Formula & Space group & System & Theory & Result \\
\hline
ZrTiAg & I4mm, #107 & -2% axial strain in the [100] direction & r²SCAN & lowest optical-branch frequency at the BZ center (negative for an imaginary mode) 121.1 cm⁻¹ \\
Cd3Zn2Se3STe & Cm, #8 & uniaxial ε_[010] = +2%, ε_⊥ = 0 & CHGNet 0.3.0+D3(BJ) (machine-learned potential) & lowest optical-branch frequency at the BZ center (negative for an imaginary mode) 22.87 cm⁻¹ \\
fluorine & P63/m, #176 & under an applied pressure of 4 GPa & r2SCAN+D3(BJ) & lowest optical-branch frequency at the BZ center (negative for an imaginary mode) -93.09 cm⁻¹ \\
Ga4AlBN6 & R3 & +2% uniaxial strain along [0001], other dimensions held & r²SCAN & lowest optical-branch frequency at the BZ center (negative for an imaginary mode) 163.8 cm⁻¹; mean high-frequency relative permittivity 5.242; isotropically averaged refractive index n(λ → ∞) 2.289; refractive index difference n_e − n_o 0.088 \\
Sr2SH2 & P-3m1 & - & PET-OMAD-S (machine-learned potential) & lowest optical-branch frequency at the BZ center (negative for an imaginary mode) 98.21 cm⁻¹ \\
YbNi4Cd & F-43m, #216 & under biaxial strain of -3% in the (111) plane & SevenNet-0 (machine-learned potential) & lowest optical-branch frequency at the BZ center (negative for an imaginary mode) 98.18 cm⁻¹ \\
LaScPt2Zn & I-4m2, #119 & under biaxial strain of +1.5% in the (001) plane & r²SCAN & lowest optical-branch frequency at the BZ center (negative for an imaginary mode) 69.21 cm⁻¹ \\
B19 TiPt & Pmma, #51 & under biaxial strain of +2% in the (001) plane & EAM (force field) & lowest optical-branch frequency at the BZ center (negative for an imaginary mode) 48.23 cm⁻¹ \\
MnRh2Ga & Fm-3m, #225 & -0.75% axial strain in the [001] direction & MACE-MPA-0 (machine-learned potential) & lowest optical-branch frequency at the BZ center (negative for an imaginary mode) 183.4 cm⁻¹ \\
YNiB2 & Amm2 & - & r²SCAN & lowest optical-branch frequency at the BZ center (negative for an imaginary mode) 146.4 cm⁻¹ \\
ordered Sc2In0.5Al0.5 & P-6m2, #187 & - & HSE & lowest optical-branch frequency at the BZ center (negative for an imaginary mode) 82.44 cm⁻¹ \\
Ir2SbAsSe2 & P21, #4 & - & GGA-PBEsol & lowest optical-branch frequency at the BZ center (negative for an imaginary mode) 105.0 cm⁻¹; mean high-frequency relative permittivity 18.00; isotropically averaged refractive index n(λ → ∞) 4.242 \\